Simulation summary

The vacancy-hydrogen pair (V(Zn)–Hᵢ) in monoclinic IGZO (No. 10) (cation-ordered cell, M = 1 μB at charge 0, M = 0 μB at charge -1) was studied in DD-r²SCAN + one-dimensional multiphonon theory with HSE06 coupling (remark: one charge is never the lowest (negative U); from an extrapolated curve; other routes probably dominate; near or past the s-wave limit, so it only shows fast capture; such values missed their lab check badly, and real capture can be far faster), where its direct nonradiative multiphonon hole capture cross section at room temperature, initial charge state -1 equals 1.4e-13 cm². Ir(CH₃NC(CH₃)NCH₂) on the Ir(111) surface was studied in r²SCAN+rVV10//rev-vdW-DF2 (remark: the same calculation in rev-vdW-DF2 missed its lab check), where its formation energy (reference phases: Ir(s), CH₄(g), NH₃(g), H₂(g)) equals 4.94 eV. Within rev-vdW-DF2, the transition state for diffusion of H into the Rh(111) surface (1.8 H atoms/nm², between its most stable site on the surface and that up to 2.15 Å deep) is found to have a ν_⊥(H) (lower of two modes perpendicular to the path, fixed host) of 1399 cm-1 and a higher frequency of the two H modes orthogonal to the reaction coordinate in a rigid host of 1402 cm-1. Within RPBE//rev-vdW-DF2, ScBr₂(ads) on Al₃Sc(111) with Al/Sc termination (remark: the same calculation in rev-vdW-DF2 missed its lab check) is found to have a formation energy relative to Sc(s), HBr(g) and H₂(g) of -4.35 eV. 6-atom Ag cluster on α-cristobalite SiO₂(101) with 4.9 F per 100 Å² (non-reacted adsorption configuration) was studied in HSE06+D3(BJ)//r²SCAN+rVV10 (remark: the same calculation in r2SCAN+rVV10 missed its lab check), where its energy of the heaped or upright form less the flat-lying form equals 0.21 eV. TiO₂ anatase ((001) film, +1% epitaxial strain, I41/amd structure) was studied in DD-PBE0 on r²SCAN+rVV10 geometries (remark: not checked against measurements), where its theoretical bandgap equals 3.4 eV. SiCl₂CH₂CHCH₂(a) → CH₂CHCH₂(a) + SiCl₂(a) at the Si-terminated NiSi₂(111) surface was studied in rev-vdW-DF2, where its length of the breaking C-Si bond in the transition state equals 2.47 Å, its absolute value of the transition-state imaginary frequency, frozen slab equals 152 cm-1, its net QTAIM charge on the adsorbate in the transition state equals -0.55 e and its zero-point energy correction to the forward activation energy equals -0.04 eV. Interstitial molybdenum (Moᵢ) in diamond cubic silicon (No. 227) (μ_tot(q = +1) = 1 μB, μ_tot(q = 0) = 0 μB) was studied in r2SCAN (remark: the carrier changes its orbital on the way; such barriers missed their lab check, and real ones can be far lower), where its Marcus activation energy for electron capture by the defect in charge state +1 equals 1.58 eV and its non-radiative hole-capture barrier by Marcus theory, starting from charge state 0 equals 0.00 eV. Intact adsorbed Si2Cl6 on bare α-Al₂O₃ (0001) substrate (at a coverage of 0.73/nm²) was studied in r²SCAN on r²SCAN+rVV10 geometries (remark: at best metastable, as a reacted form is lower), where its vacuum level (VL) shift due to the adsorbate, referenced to the adsorbate-free surface equals -0.61 eV. Within CCSD(T)//ωB97X-D3(BJ), the gas-phase dissociative electron attachment e⁻ + GaMe2(AsH3) → GaMe2⁻ + AsH3 (remark: not checked against measurements) is found to have a reaction threshold energy from thermochemistry at 0 K of -0.85 eV. Within BEEF-vdW on rescaled rev-vdW-DF2 geometries, the (112) slab of tetragonal MoSi₂ with one Al atom substituted at the Mo site 3.1 Å below its Si-terminated surface (remark: the same calculation in rev-vdW-DF2 missed its lab check on pure metals) is found to have a substitution energy of Al for Mo relative to bulk Al and bulk Mo of 2.58 eV and a segregation energy E_seg with respect to the same type of site at a depth of 5.0 Å (negative if this site is favoured) of -0.28 eV. an isolated pair of neutral B and Pb atoms (lowest electronic state found, positive if the Pb end is positive) was studied in scalar-relativistic r²SCAN, where its net electric dipole at a pair distance of 1.1 Å equals 1.24 D, its net electric dipole at a pair distance of 1.2 Å equals 1.41 D, its net electric dipole at a pair distance of 1.3 Å equals 1.46 D, its net electric dipole at a pair distance of 1.4 Å equals 1.43 D, its net electric dipole at a pair distance of 1.5 Å equals 1.39 D and its net electric dipole at a pair distance of 1.6 Å equals 1.37 D.